DFT results

At the r²SCAN+rVV10 level, an M-phase (P21/c) HfO$_{2}$ (100) film with 6 layers of metal ions and vacuum on both sides (with 4 H2O taken up on each face per 27 Å² cell) (remark: not checked against measurements) shows a surface stress component parallel to the 5.18 Å lattice vector (positive = tensile) of -2.21 N/m, a surface stress perpendicular to the 5.18 Å cell edge (tensile positive) of 0.09 N/m and an absolute value of the shear surface stress τ$_{xy}$ with x parallel to the 5.18 Å lattice vector of 0.00 N/m.